With BLYP, we obtain for a neutral O vacancy (VO) (site 2 of 2) in tetragonal Al₂IrO₆ [P4₂/mnm] (36-atom cell, from the pure elements) (remark: doubtful: it includes the strain energy of another functional's geometry) an energy of formation of 2.36 eV. With HSE06+D3(BJ), we obtain for a neutral Te vacancy (VTe) (next to 3 Sb) in trigonal BiSb₂Te₃ [P3̄m1] (48-atom cell, from the pure elements) (remark: doubtful: it includes the strain energy of another functional's geometry) an energy of formation of 2.39 eV. With r2SCAN+SOC, we obtain for a neutral interstitial Cu atom (Cuᵢ) in orthorhombic barium metaplumbate (30-atom cell, from the pure elements) (remark: doubtful: it includes the strain energy of another functional's geometry) an energy of formation of 1.70 eV. Calculations on a neutral As-on-Au antisite (AsAu) in hexagonal AuTi₄C₂As [P6̄m2] (32-atom cell, from the pure elements) with PET-OMat-S (machine-learned potential) yield an energy of formation of -0.53 eV. With HSE06, we obtain for a neutral Y vacancy (next to 4 Ca and 8 Y) in CaMgY2 [P4mm] (32-atom cell, from the pure elements) (remark: doubtful: it includes the strain energy of another functional's geometry) an energy of formation of 1.72 eV. With SevenNet-l3i5 (machine-learned potential), we obtain for a neutral Ni-on-Mn antisite (NiMn) (next to 4 Mn, 4 Ni and 4 Pt) in monoclinic Ni₄Pt₂Fe₃Mn₃ [P2/m] (36-atom cell, from the pure elements) (remark: doubtful: it relaxed to a cell whose proportions differ from the given one's by over 8%) an energy of formation of 0.20 eV. With HSE06, we obtain for a neutral Hf vacancy (VHf) (next to 6 N) in trigonal Hf₈C₃N₃S₂ [P3̄m1] (48-atom cell, from the pure elements) (remark: doubtful: it includes the strain energy of another functional's geometry) an energy of formation of 1.87 eV. With PET-OMat-S (machine-learned potential), we obtain for a neutral Ca-on-Zr antisite in CaZrIr2 [P4/mmm] (32-atom cell, from the pure elements) an energy of formation of 2.14 eV. With r2SCAN, we obtain for a neutral interstitial B atom (Bᵢ) in trigonal BiSnSe [P3m1] (24-atom cell, from the pure elements) (remark: doubtful: it includes the strain energy of another functional's geometry) an energy of formation of 2.58 eV. With PBEsol, we obtain for a neutral N vacancy (site 5 of 5) in Ti5NbCN5 [P3m1] (48-atom cell, from the pure elements) an energy of formation of 2.89 eV. Calculations on neutral interstitial O (Oᵢ) in orthorhombic Cu₂Ca₃O₅ [Immm] (50-atom cell, from the pure elements) with r2SCAN+rVV10 yield an energy of formation of 0.31 eV. With GAM, we obtain for a neutral Sn interstitial in ScSnO2 [R-3m] (28-atom cell, from the pure elements) (remark: doubtful: it includes the strain energy of another functional's geometry) an energy of formation of 5.42 eV. With r2SCAN+SOC, we obtain for a neutral P vacancy (VP) (site 3 of 4) in triclinic In₇P₄Sb₃ [P1] (28-atom cell, from the pure elements) (remark: doubtful: it includes the strain energy of another functional's geometry) an energy of formation of 2.45 eV. With PBEsol, we obtain for a neutral Mg vacancy (VMg) (site 2 of 3) in tetragonal Mg₅Sr [P4/mmm] (54-atom cell, Mg-rich) (remark: doubtful) an energy of formation of 0.60 eV. Calculations on neutral interstitial La (Laᵢ) in monoclinic BiLa₄AsSe₂ [P2/m] (32-atom cell, from the pure elements) with PBEsol yield an energy of formation of 3.26 eV. Calculations on a neutral Pt vacancy (VPt) (8-fold site) in tetragonal Pt₃TaCa₂Ge₄ [P4̄m2] (30-atom cell, from the pure elements) with WC (remark: doubtful: it includes the strain energy of another functional's geometry) yield an energy of formation of 2.86 eV. Calculations on a neutral Ir vacancy (VIr) in tetragonal SnIr₂Ti₂ [P4/mbm] (30-atom cell, from the pure elements) with PET-MAD-S 1.6 (machine-learned potential) yield an energy of formation of 2.52 eV. With PBEsol, we obtain for a neutral Mn-on-Cu antisite (MnCu) (6-fold site) in rhombohedral Cu₂MnTeO₆ [R3] (40-atom cell, from the pure elements) an energy of formation of -3.24 eV. With r2SCAN, we obtain for a neutral Ni vacancy (VNi) (next to 4 Mo and 8 Pt) in monoclinic Ni₃Pt₄Mo [C2/m] (32-atom cell, from the pure elements) an energy of formation of 1.20 eV. Calculations on a neutral Sr vacancy (VSr) in cubic PdSr₂Ba₆ [Fm3̄m] (36-atom cell, from the pure elements) with r2SCAN+D3(BJ) (remark: doubtful: it includes the strain energy of another functional's geometry) yield an energy of formation of 0.31 eV. With r2SCAN, we obtain for a neutral Al vacancy (VAl) (site 2 of 2) in dhcp aluminum [P6₃/mmc] (36-atom cell, from the pure elements) an energy of formation of 0.83 eV. With SCAN+rVV10, we obtain for a neutral Te-on-Hg antisite in KNaHgTe2 [I-4m2] (25-atom cell, from the pure elements) (remark: doubtful: it includes the strain energy of another functional's geometry) an energy of formation of 0.63 eV. Calculations on a neutral Sb vacancy (VSb) (next to 3 B) in monoclinic InB₄Sb₅ [Cm] (30-atom cell, from the pure elements) with PBEsol yield an energy of formation of 0.29 eV. With HSE06, we obtain for neutral interstitial Ge (Geᵢ) in rhombohedral Ge₃Si₄ [R3̄m] (42-atom cell, Si-rich) (remark: doubtful: it includes the strain energy of another functional's geometry) an energy of formation of 3.99 eV.